Compound & Symmetry & Functional & Remark & Electron band mass [m_0] \\
\hline
Na8Mo2N4S3O & P1, triclinic & r2SCAN & doubtful & 3.02 \\
In3Al2AsSb4 & C2 & r²SCAN+SOC & - & 0.05 \\
TeAsI & P21/m, monoclinic & LDA & - & 0.21 \\
Ga6Te4SeS & Cm, monoclinic & HSE06+D3(BJ) & - & 0.31 \\
K2AgAuC4 & Pmmm, orthorhombic & rMS-RPBEl & - & 0.36 \\
Cd4MnS4Se & I-4, tetragonal & r2SCAN & - & 0.13 \\
ordered In0.6Al0.4P0.2As0.8 & Imm2, orthorhombic & r²SCAN+D3(BJ) & - & 0.09 \\
Ba2TlPCl2 & P-6m2, hexagonal & LDA & - & 0.32 \\
CsAsF4 & C2 & r²SCAN-L & - & 1.45 \\
CuSbSeTe & C2/m & OFR2 & - & 0.13 \\
MgLa2SiO6 & I4/m, tetragonal & WC & - & 0.58 \\
Pb12S10TeSe & C2/m & HLE16 & doubtful & 0.25 \\
ordered Cu2Zn0.5Cd0.5GeS2Te2 & P1, triclinic & mTASK & - & 0.18 \\
KHgS & C2/m, monoclinic & r²SCAN+rVV10 & - & 0.36 \\
ordered Mg0.5Hg0.5PbSe2 & I-42m, tetragonal & LDA & - & 0.32 \\
ordered In0.4Al0.4Ga0.2P0.8As0.2 & Imm2, orthorhombic & LMBJ & doubtful & 0.44 \\
ordered In0.25Al0.75As0.5Sb0.5 & Cm, monoclinic & PBEsol+D3(BJ) & - & 0.09 \\
ordered Sr2Si0.5Ge0.5O4 & Cmmm, orthorhombic & LDA & - & 0.42 \\
tetragonal Ru2Ge3 & - & r2SCAN & - & 1.96 \\
ordered BaSn0.5Ge0.5O3 & P21, monoclinic & MS2 & - & 0.44 \\
BiSO3F & P21/m, monoclinic & TASK & doubtful & 0.71 \\
MgAs2P2 & P21/c, monoclinic & r²SCAN+rVV10 & - & 0.37 \\
Cs2Te3 & Immm & r2SCAN & - & 0.27 \\
Ag2PbBr4 & C2/m, monoclinic & r2SCAN & - & 0.46 \\